Calculations on an In atom (bonded to 6 O; 3.96 Å from the defect) at an O vacancy holding one H (charge -1; as H on metal; the missing O was bonded to 1 In and 3 Ga; nearest metals Ga at 2.0 Å, Ga at 2.2 Å, Ga at 2.5 Å, In at 2.5 Å and In at 2.9 Å) in InGaZnO4 with an amorphous structure with DFT (r2SCAN) (remark: such values missed their lab check, which had only other elements; a learned potential made the glass; metals trap two of the electrons, and in HSE06 such forms are almost never as stable as charge +1) yield a ¹¹⁵In C_Q of 181 MHz and an EFG asymmetry parameter η of 0.70. Calculations on an In atom (bonded to 6 O at 2.16 to 2.29 Å) in amorphous In-Ga-O with In:Ga = 3:1 (melt-quench model no. 3, without defects) with HSE06 on r2SCAN geometries (remark: such values missed their lab check, which had only other elements; a learned potential made the glass) yield a ¹¹⁵In C_Q of 217 MHz. With HSE06 on r2SCAN geometries, we obtain for an In atom (bonded to 6 O at 2.13 to 2.18 Å) in In2O3 with an amorphous structure (melt-quench model no. 1, without defects) (remark: such values missed their lab check, which had only other elements; a learned potential made the glass) a ¹¹⁵In C_Q of -119 MHz. Calculations on an In atom (bonded to 6 O; 2.91 Å from the defect) at interstitial H (charge -1; as a hydroxyl; nearest metals In at 2.4 Å, Zn at 2.5 Å, In at 2.5 Å, In at 2.8 Å and In at 2.9 Å) in amorphous In-Ga-Zn-O (In:Ga:Zn = 4:1:1) with LAK on r2SCAN geometries (remark: such values missed their lab check, which had only other elements; a learned potential made the glass; metals trap two of the electrons, and in HSE06 such forms are almost never as stable as charge +1; includes a lasting rearrangement of the glass) yield a ¹¹⁵In C_Q of 152 MHz.